Task: estimate the DFT (LDA) result for Al2AsP [#187].
Answer: V/N 24 Å³ per atom

Task: estimate the DFT-PBEsol result for Hf2Ti3N5 [#166] (+0.8% [0001] uniaxial strain).
Answer: computed electronic band gap 0.0 eV

Q: What does r²SCAN+rVV10 give for MoW2O9 [#65] (uniaxial [001] strain of +3%, laterally clamped)?
A: The strain-induced change in total energy is 22.50 meV/atom and the tension-positive uniaxial stress is 15.38 GPa.

Q: What does rigid-ion Morse (force field) give for ZrTiO4 [#119] (+1.2% [110] uniaxial strain)?
A: The strain-induced change in total energy is 1.111 meV/atom and the tension-positive uniaxial stress is 2.313 GPa.